Simulation summary

[LAK + Landauer transport] Sc at the Σ11 [1-10] symmetric tilt grain boundary with (113) boundary plane in fcc Ir, substitutional solute on the Ir site, 1.17 atoms nm⁻² (remark: the same calculation in r2SCAN missed its lab check on pure metals' clean boundaries; may not be converged): solute-induced increase in specific grain boundary resistance = 0.097 fΩ m², areal resistance = 0.396 fΩ m², R̄ = 44.2 %, ballistic Landauer conductance per unit area = 1.117 ×10¹⁵ S/m²
[r²SCAN + Landauer transport] B_i at the (110) twin boundary in NiSi (MnP structure), segregant areal density 2.94 nm^-2 (remark: this method missed its lab check on pure metals' clean boundaries; may not be converged): solute-induced increase in specific grain boundary resistance = -0.1 fΩ m², areal resistance = 1.07 fΩ m², R̄ = 39.4 %, ballistic Landauer conductance per unit area = 0.3668 ×10¹⁵ S/m²
[LAK + Landauer transport] Ta occupying Al sites at a symmetric tilt boundary in CsCl-type RuAl (Σ = 5, boundary plane (310), tilt axis [001]), segregant areal density 1.18 nm^-2 (remark: the same calculation in r2SCAN missed its lab check on pure metals' clean boundaries; the solute hardly binds there; the solute's site lies off the boundary plane; may not be converged): solute-induced increase in specific grain boundary resistance = 0.020 fΩ m², areal resistance = 2.59 fΩ m², R̄ = 77.1 %, ballistic Landauer conductance per unit area = 0.2976 ×10¹⁵ S/m²
[r²SCAN + Landauer transport] Si substituting for Sc at the Σ3 (112)[1-10] symmetric tilt grain boundary in L12 Al3Sc, segregant areal density 0.61 nm^-2 (remark: this method missed its lab check on pure metals' clean boundaries; may not be converged): solute-induced increase in specific grain boundary resistance = 0.030 fΩ m², areal resistance = 1.81 fΩ m², R̄ = 50.4 %, ballistic Landauer conductance per unit area = 0.2786 ×10¹⁵ S/m²
[r²SCAN + Landauer transport] Ru at the Σ11 (113)[1-10] symmetric tilt grain boundary in fcc Rh, substituting for Rh, 1.19 solute atoms per nm² (remark: this method missed its lab check on pure metals' clean boundaries; the solute hardly binds there; the solute's site lies off the boundary plane; may not be converged): solute-induced increase in specific grain boundary resistance = 0.014 fΩ m², areal resistance = 0.208 fΩ m², R̄ = 32.9 %, ballistic Landauer conductance per unit area = 1.584 ×10¹⁵ S/m²
[r²SCAN + Landauer transport] substitutional Si on the Ni site at the Σ7(321)[-111] symmetric tilt grain boundary in CsCl-type NiAl, segregant areal density 1.09 nm^-2 (remark: this method missed its lab check on pure metals' clean boundaries; may not be converged): solute-induced increase in specific grain boundary resistance = 0.133 fΩ m², areal resistance = 0.872 fΩ m², R̄ = 47.6 %, ballistic Landauer conductance per unit area = 0.5463 ×10¹⁵ S/m²
[PBEsol + Landauer transport] Ta at the Σ11 [1-10] symmetric tilt grain boundary with (113) boundary plane in fcc Cu, substitutional solute on the Cu site, 4.72 atoms nm⁻² (remark: the same calculation in r2SCAN missed its lab check on pure metals' clean boundaries; may not be converged): solute-induced increase in specific grain boundary resistance = 0.846 fΩ m², areal resistance = 0.911 fΩ m², R̄ = 50.9 %, ballistic Landauer conductance per unit area = 0.5587 ×10¹⁵ S/m²
[r²SCAN + Landauer transport] interstitial C at the hcp Ru (12 -10 -2 3)/(-4 -6 10 13) asymmetric 53° boundary, site ranked 50 of 123 by stability with a machine-learned interatomic potential (1 = most stable), 0.77 solute atoms/nm² (remark: this method missed its lab check on pure metals' clean boundaries): solute-induced increase in specific grain boundary resistance = 0.020 fΩ m², areal resistance = 0.807 fΩ m², mean reflection probability, electrons incident from (12 -10 -2 3) grain = 52.6 %, mean reflection probability, electrons incident from (-4 -6 10 13) grain = 59.7 %, ballistic Landauer conductance per unit area = 0.6956 ×10¹⁵ S/m²
[LAK + Landauer transport] bcc W bicrystal containing interstitial C at an asymmetric Σ75 boundary, (3 -4 0)∥(2 -11 10), misoriented by 52.2°, site ranked 43 of 135 by stability with a machine-learned interatomic potential (1 = most stable), 0.66 solute atoms/nm² (remark: the same calculation in r2SCAN missed its lab check on pure metals' clean boundaries): solute-induced increase in specific grain boundary resistance = 0.040 fΩ m², areal resistance = 2.04 fΩ m², mean probability of electron backscattering into the (3 -4 0) grain for incidence from that grain = 59.3 %, mean probability of electron backscattering into the (2 -11 10) grain for incidence from that grain = 59.0 %, ballistic Landauer conductance per unit area = 0.2895 ×10¹⁵ S/m²
[LAK + Landauer transport] C54 TiSi2 (011) twin boundary with Sn substituting for Ti, 0.88 solutes/nm², a < b < c setting (remark: the same calculation in r2SCAN missed its lab check on pure metals' clean boundaries; may not be converged): solute-induced increase in specific grain boundary resistance = 0.377 fΩ m², areal resistance = 1.19 fΩ m², R̄ = 42.3 %, ballistic Landauer conductance per unit area = 0.3550 ×10¹⁵ S/m²
[PBEsol + Landauer transport] S substituting for Si at the Σ9 (221)[1-10] symmetric tilt grain boundary in fluorite CoSi2, 2.36 solute atoms per nm² (remark: the same calculation in r2SCAN missed its lab check on pure metals' clean boundaries; may not be converged): solute-induced increase in specific grain boundary resistance = -0.11 fΩ m², areal resistance = 1.79 fΩ m², R̄ = 59.5 %, ballistic Landauer conductance per unit area = 0.3323 ×10¹⁵ S/m²
[PBEsol + Landauer transport] Cu at the grain boundary of a Σ7 (321)[-111] symmetric tilt bicrystal of bcc Mo, substitutional solute on the Mo site, 1.08 atoms nm⁻² (remark: the same calculation in r2SCAN missed its lab check on pure metals' clean boundaries; may not be converged): solute-induced increase in specific grain boundary resistance = 0.081 fΩ m², areal resistance = 0.820 fΩ m², R̄ = 50.3 %, ballistic Landauer conductance per unit area = 0.6130 ×10¹⁵ S/m²
[LAK + Landauer transport] Al substituting for Cu at the asymmetric 37° grain boundary (-4 -3 5)/(-1 0 1) in θ-CuAl2, lowest-energy configuration found, 3.47 antisites/nm² (remark: the same calculation in r2SCAN missed its lab check on pure metals' clean boundaries; includes any change in the boundary's own structure): solute-induced increase in specific grain boundary resistance = -0.069 fΩ m²
[r²SCAN + Landauer transport] Al-site Rh at a CsCl-type RhAl asymmetrical GB (Σ75, (3 -4 0)/(2 -11 10), 52.2°), lowest-energy configuration found, 6.01 antisites/nm² (remark: this method missed its lab check on pure metals' clean boundaries; includes any change in the boundary's own structure; a lower structure may exist): solute-induced increase in specific grain boundary resistance = -0.99 fΩ m²
[PBEsol + Landauer transport] interstitial N at the (112)[1-10] symmetric tilt grain boundary in C11b MoSi2, segregant areal density 2.44 nm^-2 (remark: the same calculation in r2SCAN missed its lab check on pure metals' clean boundaries; may not be converged; sensitive to the cell, as the crystal has few channels): solute-induced increase in specific grain boundary resistance = 13.9 fΩ m², areal resistance = 27.6 fΩ m², R̄ = 79.9 %, ballistic Landauer conductance per unit area = 0.02900 ×10¹⁵ S/m²